First-principles data

clean RuAl(110) surface after uptake of 1.0 N atoms/nm², A = 1.00 nm² per surface cell by rev-vdW-DF2//r2SCAN+rVV10 (remark: r2SCAN+rVV10 missed its lab check on level shifts; r2SCAN+rVV10's magnetism here may be an artefact) -> work function Φ 5.05 eV, Δφ vs. the unmodified surface 0.12 eV
non-crystalline InGaZnO<sub>4</sub>, 13 O atoms (those within 4 Å of the defect) at an O vacancy (charge 0; the missing O was bonded to 3 In and 1 Zn; nearest metals In at 1.5 Å, In at 2.0 Å, In at 2.4 Å, Zn at 2.5 Å and Zn at 3.1 Å) by DFT-r2SCAN (remark: not checked against measurements; a learned potential made the glass) -> average initial-state O 1s core-level binding energy shift relative to the same atoms in the defect-free structure 0.09 eV
Si2ON2 (Cmc21), interstitial Pt by DFT-r2SCAN -> Bader charge of the Pt atom in charge state +2 0.67 e, Bader charge of the Pt atom in charge state +1 0.34 e, Bader charge of the Pt atom in charge state 0 -0.27 e, Bader charge of the Pt atom in charge state -2 -1.41 e, Bader charge of the Pt atom in charge state -4 -1.66 e
Nb on Hf's site beside a vacancy of S in free-standing monolayer 1T-HfS2 by DFT-HSE06 (remark: depends on the cell's size; not checked against measurements) -> formation energy when neutral (from bcc Nb, hcp Hf and α-S) 5.40 eV
surface-bound Mo(NH<sub>2</sub>)Br on (001)-oriented, Mo/N-terminated beta-phase Mo<sub>2</sub>N by optB88-vdW//rev-vdW-DF2 (remark: the same calculation in rev-vdW-DF2 missed its lab check; the program warned about an electronic state) -> formation energy taking Mo(s), HBr(g), NH<sub>3</sub>(g) and H<sub>2</sub>(g) as the reference states -2.41 eV
rupture of the Si–N linkage of Si(OH)<sub>3</sub>–NH<sub>2</sub> (a molecular model of silicon nitride) on reaction with the F⁻ ion in water, no further explicit waters, etchant at 1 mol/L, associative path by DLPNO-CCSD(T)/CBS//B3LYP-D4 plus ωB97M-V/SMD solvation (remark: this method missed its lab check; with so few waters the separated reactants lie too high, so the etchant seems too reactive) -> Gibbs energy change ΔG for forming the prereaction complex from the separated reactants at 25 °C -33.7 kJ/mol, G(TS1) − G(separated reactants) for Si–F formation at 25 °C 23.2 kJ/mol, Gibbs free energy of the intermediate (adduct) relative to the separated reactants at 25 °C -26.3 kJ/mol, relative Gibbs energy of the post-reaction complex (25 °C, separated reactants as zero) -79.0 kJ/mol
gaseous CuHCl, name: chlorohydridocopper by binary-encounter-Bethe (BEB) theory on Hartree-Fock orbitals with an ωB97M-V threshold (remark: not checked against measurements; Hartree-Fock's electronic state may differ from DFT's) -> total ionisation cross section σ<sub>ion</sub> for 100 eV electrons 6.82 Å², total ionisation cross section σ<sub>ion</sub> for 200 eV electrons 5.51 Å², total ionisation cross section σ<sub>ion</sub> for 500 eV electrons 3.42 Å², total ionisation cross section σ<sub>ion</sub> for 1000 eV electrons 2.16 Å²
gas-phase reaction [Ca(NH2)2]2 → 2 Ca(NH2)2 by PBE0-D3(BJ) (remark: not checked against measurements) -> dissociation enthalpy at 298 K 293.0 kJ/mol, entropy of reaction at 298 K and 1 bar 208 J/(mol K)